DFT results

At the transition-state theory on optB88-vdW//r²SCAN+rVV10 level, the reaction Ru(tmm)(CO)3 → Ru(tmm)(CO)2* + CO (Ru(tmm)(CO)3 = tricarbonyl(trimethylenemethane)ruthenium) at a full inhibitor layer of butanethiol (bound by BuSH + OH* → C4H9S* + H2O; 3.1 per nm²), less one molecule per cell, on amorphous Ta2O5 with 4.7 OH per nm² (1.27 nm² cell, gas at 10 Pa) (remark: not checked against measurements; an unconfirmed saddle; one patch of a glass that a learned potential made; the slab has a lower form; with estimated vibrations) shows a lg(k/s⁻¹) for the reaction starting from the adsorbed state, 250 °C of -8.1. According to transition-state theory on ωB97M-V//r²SCAN+rVV10, the reaction Ru(PhEt)(Et-chd) → RuC8H12(H)* + C8H10* (addition of the surface's N-H to its Et-chd ligand and its Ru, with what it took from the surface in brackets, in which further bonds part too; Ru(PhEt)(Et-chd) = (1-ethyl-1,4-cyclohexadiene)(ethylbenzene)ruthenium) on β-Si3N4(0001) slab carrying 6.0 OH and 6.0 NH surface groups per nm² (1.50 nm² slab cell, gas phase at 10 Pa) (remark: r2SCAN+rVV10 missed its lab check on sticking probabilities; a by-product's leaving isn't counted; a higher saddle may lie on the way; a lower path may exist; a spin crossing wasn't calculated; other bonds change too; the path runs on past a lower product; the product can fall back, so it assumes a further step that takes 1 s; the slab has a lower form; with estimated vibrations) has a common logarithm of the net per-site reaction rate in s⁻¹ at 150 °C, competition from other reactions ignored of -26.7, a common logarithm of the net per-site reaction rate in s⁻¹ at 250 °C, competition from other reactions ignored of -24.6, a common logarithm of the net per-site reaction rate in s⁻¹ at 350 °C, competition from other reactions ignored of -23.2 and a common logarithm of the net per-site reaction rate in s⁻¹ at 450 °C, competition from other reactions ignored of -22.1. At the r²SCAN+rVV10 level, rock salt GaN with Ge on 12.5% of the cation sites and compensating vacancies on 4.17% of the cation sites (stress-free, one quasi-random Ga40Ge6N48 cell) shows a volume per cation site of 18.65 Å3. According to r²SCAN, an O atom (bonded to 2 Ga and 2 Zn; 2.94 Å from the defect) at interstitial H (charge -1; as a hydroxyl; nearest metals Ga at 2.3 Å, Ga at 2.3 Å, Zn at 2.4 Å, Zn at 2.5 Å and In at 3.2 Å) in melt-quenched amorphous InGaZnO4 (quench rate 270 K/ps) (remark: not checked against measurements; a learned potential made the glass; metals trap two of the electrons, and in HSE06 such forms are almost never as stable as charge +1; includes a lasting rearrangement of the glass; without the cell's charged background, about 0.2 eV higher per unit of positive charge; with the core hole its sign may differ) has a ΔEB(O 1s, initial state) with respect to the pristine-film O average of 0.30 eV and an initial-state contribution to the O 1s binding energy shift, referenced to the same atom with no defect present of 0.45 eV.